Computed values

Formula & System & Functional & Remark & Result \\
\hline
amorphous InGaZnO4 & Zn atom (neighbours O at 1.95, 1.98, 2.07 and 2.11 Å; H at 1.69 Å; nearest metal Zn at 2.72 Å; 1.69 Å from the defect) at interstitial H (charge 0; as H on metal; nearest metals Zn at 1.7 Å, Ga at 2.2 Å, Zn at 2.8 Å, Ga at 2.8 Å and Ga at 3.0 Å) & r2SCAN & a learned potential made the glass; this form is never the stable one in HSE06 & s contribution to the local spin moment in the PAW sphere -0.013 electrons; on-site p spin magnetisation within the PAW radius 0.016 electrons; d-orbital spin population in the atom's PAW sphere 0.076 electrons \\
amorphous ternary oxide containing gallium and zinc in a mole ratio of 1 to 1 & O atom (neighbours Ga at 1.90 Å (which has 4 O), Ga at 1.96 Å (4 O), Zn at 1.99 Å (3 O), Zn at 2.19 Å (4 O); 2.9 Å from the defect) at an O vacancy holding one H (charge 0; as H on metal; the missing O was bonded to 1 Ga and 2 Zn; nearest metals Ga at 1.6 Å, Zn at 1.7 Å, Zn at 2.3 Å, Ga at 3.2 Å and Ga at 3.4 Å) & r2SCAN & a learned potential made the glass; this form is never the stable one in HSE06 & s contribution to the local spin moment in the PAW sphere 0.004 electrons; on-site p spin magnetisation within the PAW radius 0.043 electrons \\
amorphous InGaZnO_x (In/Ga/Zn molar ratio 2/1/1) & In atom (neighbours O at 2.14, 2.15, 2.17, 2.17 and 2.45 Å; nearest metal Ga at 3.16 Å; 2.24 Å from the defect) at an O vacancy (charge +1; the missing O was bonded to 3 In and 1 Zn; nearest metals In at 2.1 Å, Zn at 2.2 Å, In at 2.2 Å, In at 2.6 Å and Ga at 3.3 Å) & HSE06 on r2SCAN geometries & a learned potential made the glass; it may ionize in a larger cell; this form is never the stable one in HSE06 & s contribution to the local spin moment in the PAW sphere 0.051 electrons; on-site p spin magnetisation within the PAW radius 0.023 electrons; d-orbital spin population in the atom's PAW sphere 0.004 electrons \\
amorphous ternary oxide containing gallium and zinc in a mole ratio of 1 to 2 & Zn atom (neighbours O at 1.91, 1.95, 2.20 and 2.27 Å; nearest metal Zn at 3.15 Å; 2.1 Å from the defect) at an O vacancy (charge +1; the missing O was bonded to 4 Zn; nearest metals Zn at 1.7 Å, Zn at 2.1 Å, Zn at 2.1 Å, Zn at 2.6 Å and Zn at 3.2 Å) & LAK on r2SCAN geometries & a learned potential made the glass; this form is never the stable one in HSE06 & s contribution to the local spin moment in the PAW sphere 0.026 electrons; on-site p spin magnetisation within the PAW radius 0.021 electrons; d-orbital spin population in the atom's PAW sphere 0.006 electrons \\
amorphous ternary oxide containing gallium and zinc in a mole ratio of 2 to 1 & O atom (neighbours Ga at 1.85 Å (which has 3 O), Ga at 1.87 Å (4 O), Ga at 1.99 Å (5 O); 3.48 Å from the defect) at an O vacancy (charge +1; the missing O was bonded to 2 Ga and 1 Zn; nearest metals Ga at 1.8 Å, Zn at 2.4 Å, Ga at 3.0 Å, Ga at 3.1 Å and Ga at 3.2 Å) & HSE06 on r2SCAN geometries & a learned potential made the glass; this form is never the stable one in HSE06 & s contribution to the local spin moment in the PAW sphere 0.007 electrons; on-site p spin magnetisation within the PAW radius 0.046 electrons \\
amorphous ternary oxide containing indium and gallium in a mole ratio of 1 to 5 & In atom (neighbours O at 2.09, 2.12, 2.16, 2.19 and 2.29 Å; nearest metal Ga at 3.05 Å; 5.21 Å from the defect) at an O vacancy holding one H (charge 0; as H on metal; the missing O was bonded to 3 Ga; nearest metals Ga at 1.8 Å, Ga at 2.0 Å, Ga at 2.7 Å, Ga at 3.1 Å and Ga at 3.4 Å) & LAK on r2SCAN geometries & a learned potential made the glass; this form is never the stable one in HSE06 & s contribution to the local spin moment in the PAW sphere 0.002 electrons; on-site p spin magnetisation within the PAW radius -0.001 electrons; d-orbital spin population in the atom's PAW sphere 0.000 electrons \\
amorphous InGaZnO_x (In/Ga/Zn molar ratio 2/1/2) & In atom (neighbours O at 2.11, 2.14, 2.15 and 2.30 Å; nearest metal Ga at 2.97 Å; 1.7 Å from the defect) with the most spin in its sphere at an O vacancy (charge +1; the missing O was bonded to 2 In and 1 Ga; nearest metals In at 1.7 Å, In at 2.1 Å, Ga at 2.1 Å, Ga at 3.2 Å and Zn at 3.4 Å) & LAK on r2SCAN geometries & a learned potential made the glass; it may ionize in a larger cell; this form is never the stable one in HSE06 & s contribution to the local spin moment in the PAW sphere 0.085 electrons; on-site p spin magnetisation within the PAW radius 0.064 electrons; d-orbital spin population in the atom's PAW sphere 0.007 electrons \\
amorphous In-Ga-Zn oxide (In:Ga:Zn = 1:2:1) & O atom (neighbours Ga at 1.81 Å (which has 3 O), Ga at 1.84 Å (4 O); 2.44 Å from the defect) at interstitial H (charge 0; as H on metal; nearest metals Ga at 1.7 Å, Ga at 2.7 Å, In at 2.9 Å, Ga at 3.0 Å and Ga at 3.1 Å) & HSE06 on r2SCAN geometries & a learned potential made the glass; this form is never the stable one in HSE06 & s contribution to the local spin moment in the PAW sphere 0.003 electrons; on-site p spin magnetisation within the PAW radius 0.226 electrons \\
amorphous InGaZnO_x (In/Ga/Zn molar ratio 1/3/2) & Zn atom (neighbours O at 1.93, 1.96 and 1.98 Å; nearest metal Ga at 2.91 Å; 2.03 Å from the defect) at an O vacancy (charge +1; the missing O was bonded to 2 Ga and 1 Zn; nearest metals Ga at 1.9 Å, Zn at 2.0 Å, Ga at 2.2 Å, Ga at 3.7 Å and Zn at 3.9 Å) & HSE06 on r2SCAN geometries & a learned potential made the glass; this form is never the stable one in HSE06 & s contribution to the local spin moment in the PAW sphere 0.028 electrons; on-site p spin magnetisation within the PAW radius 0.031 electrons; d-orbital spin population in the atom's PAW sphere 0.003 electrons \\
amorphous InGaZnO_x (In/Ga/Zn molar ratio 4/1/1) & Zn atom (neighbours O at 1.86, 1.93, 1.97 and 2.24 Å; nearest metal Zn at 2.99 Å; 4.04 Å from the defect) at interstitial H (charge 0; as H on metal; nearest metals Zn at 1.8 Å, Zn at 2.3 Å, Zn at 2.3 Å, Ga at 2.3 Å and Ga at 2.5 Å) & LAK on r2SCAN geometries & a learned potential made the glass; the structure isn't a minimum in HSE06; this form is never the stable one in HSE06 & s contribution to the local spin moment in the PAW sphere -0.001 electrons; on-site p spin magnetisation within the PAW radius 0.004 electrons; d-orbital spin population in the atom's PAW sphere 0.010 electrons \\
amorphous InGaZnO_x (In/Ga/Zn molar ratio 3/2/1) & Ga atom (neighbours O at 1.82, 1.85 and 1.87 Å; nearest metal In at 3.01 Å; 1.54 Å from the defect) with the most spin in its sphere at an O vacancy (charge +1; the missing O was bonded to 3 In and 1 Ga; nearest metals Ga at 1.5 Å, In at 1.9 Å, In at 2.3 Å, In at 2.9 Å and Ga at 3.7 Å) & r2SCAN & a learned potential made the glass; this form is never the stable one in HSE06 & s contribution to the local spin moment in the PAW sphere 0.048 electrons; on-site p spin magnetisation within the PAW radius 0.076 electrons; d-orbital spin population in the atom's PAW sphere 0.014 electrons \\
amorphous ternary oxide containing indium and zinc in a mole ratio of 1 to 5 & O atom (neighbours Zn at 1.89 Å (which has 4 O), Zn at 2.03 Å (4 O), Zn at 2.10 Å (5 O), Zn at 2.10 Å (4 O); 2.77 Å from the defect) at interstitial H (charge 0; as H on metal; nearest metals Zn at 1.7 Å, Zn at 1.7 Å, Zn at 2.5 Å, Zn at 2.9 Å and Zn at 3.0 Å) & r2SCAN & a learned potential made the glass; the structure isn't a minimum in HSE06; this form is never the stable one in HSE06 & s contribution to the local spin moment in the PAW sphere 0.004 electrons; on-site p spin magnetisation within the PAW radius 0.138 electrons \\